First-principles data

1. Fe8Ge3O16 (Cm): r2SCAN+U enthalpy of formation -1.7 eV atom⁻¹
2. Chevrel phase LiMo₆S₈: DFT-r2SCAN enthalpy of formation -0.9 eV atom⁻¹
3. Hf₃NiSi₃ (C2/m, #12): DFT-r2SCAN enthalpy of formation -0.9 eV atom⁻¹
4. Co₉Pt (Amm2, #38): DFT-r2SCAN enthalpy of formation 0.0 eV atom⁻¹
5. NaOH·H₂O (P2, #3): r2SCAN+rVV10 enthalpy of formation -1.2 eV atom⁻¹; vs observed: NaOH(H2O) (Pbca): formation enthalpy -732.7 kJ/mol (298 K)
6. PSOF₇ (P1, #1): r2SCAN+D4 enthalpy of formation -2.3 eV atom⁻¹
7. LaCoSc4I8 (P4/m): r2SCAN+U+rVV10 enthalpy of formation -1.1 eV atom⁻¹
8. LiIO4 (P2/c): DFT-r2SCAN enthalpy of formation -0.7 eV atom⁻¹